First-principles data

AuCu5Sn6 (R-3, No. 148), (11-20) surface plane, 3.6 Å thick by vdW-DF-cx → workfunction 4.2 eV
Sc2Pd2Ga (Immm, No. 71), (100) surface plane, 8.5 Å thick by AM05 → workfunction 3.7 eV
Ti5Ru6Sb (Immm, No. 71), (001) surface plane, 19.6 Å thick by HSEsol → workfunction 4.8 eV
Sc2CuSe (Cmcm), (110) surface, 10.8 Å film by r2SCAN+SOC → workfunction 3.0 eV